DFT results

[TASK] defect complex of W_Ga and H near the interface of amorphous SiO₂ on amorphous InGaZnO₄, d_int = 2.7 Å (in a-InGaZnO₄, from interface #1) (remark: one site in one model; a metastable level in HSE06; the glass itself may hold the carrier; includes a wider rearrangement of the stack; the same calculation in HSE06 missed its lab check): thermodynamic transition level ε(+2/+1) relative to the valence band maximum of amorphous InGaZnO₄ = 1.88 eV